CsSScSe (R3m, rhombohedral) by LDA -> ΔE_f -1.90 eV atom⁻¹
Al4AsInPSb3 (Cm, monoclinic) by r²SCAN -> ΔE_f -0.36 eV atom⁻¹
CdN2V3 (P63/mmc, hexagonal) by r²SCAN -> ΔE_f -0.84 eV atom⁻¹
GaLiSTe (P3m1, trigonal) by LDA (remark: doubtful: it includes the strain energy of another functional's geometry) -> ΔE_f -0.43 eV atom⁻¹
Ru3Ta2Ti2W (P4mm, tetragonal) by SevenNet-0 (machine-learned potential) -> ΔE_f -0.49 eV atom⁻¹
FeGa2Ni (P4/mmm, tetragonal) by r²SCAN -> ΔE_f -0.13 eV atom⁻¹
Au7Ag (Fm-3m) by r²SCAN -> ΔE_f -0.03 eV atom⁻¹
As4BiIn8P2Sb (I-42m, tetragonal) by PET-OMat-S (machine-learned potential) -> ΔE_f -0.16 eV atom⁻¹